When BaIn₈Pt₄Sr₃ (space group Cm) is calculated with r²SCAN (remark: doubtful: it includes the strain energy of another functional's geometry), the energy of mixing from BaPtIn2 and SrPtIn2 in the Cmcm structure is 5.031 meV/atom.